Formula; Space group; Case; Functional; Result
Mo₃Se₈W; Pmm2, #25; -1.5% equibiaxial strain in (010); GLLB-SC; hole mass (harmonic mean over directions) 1.110 m_e
PbHf3Se8; Cmmm; +1.5% uniaxial strain along [010]; RPBE; density of states within about 0.4 eV of the Fermi level 0.435 states/eV per atom